Tl3S2 (space group Pm) by evGW0 → computed energy band gap 0.72 eV